compound; symmetry; theory; result
PuPbK2Se4; P2/m, monoclinic; r²SCAN+rVV10; "electrons per atom (filled shells, K 3p) 6.0; band centre from the valence band top (filled shells, K 3p) -13.61 eV; electrons per atom (filled shells, Pb 6s) 1.9; band centre from the valence band top (filled shells, Pb 6s) -6.68 eV; electrons per atom (filled shells, Pb 6p) 1.6; electrons per atom (filled shells, Pu 6d) 2.3"
SnAg7Sr2; P-4m2, tetragonal; r2SCAN; "nearest neighbours (Ag–Ag) 2.69 Å; nearest neighbours (Ag–Sn) 2.82 Å; nearest neighbours (Sr–Ag) 3.38 Å"
Mo3SrBa4O12; Immm, orthorhombic; HSE06; sizes of the largest moments within atomic spheres (Mo) 0.94 μB
Ag3ScCl6; R-3; r2SCAN; r2SCAN gap without the coupling 3.09 eV